Computed values

## SrAs3 in C2/m, (111) surface
DFT (r2SCAN) results
workfunction: 4.50 eV

## MgIn$_2$Sn$_2$Sb$_2$ in R$\bar{3}$m, No. 166, (10$\bar{1}$4)-oriented surface
DFT (r2SCAN) results
workfunction: 4.56 eV

## MoMn in Pm$\bar{3}$m, No. 221, (221)-oriented surface
DFT (r2SCAN) results
workfunction: 4.06 eV

## LuTaRu$_4$Sn$_2$ in I4$_1$/amd, No. 141, (211)-oriented surface
DFT (r2SCAN) results
workfunction: 3.89 eV